DFT results

* GeSi5 (space group P3m1): HSE06@PBE computed smallest direct gap 1.354 eV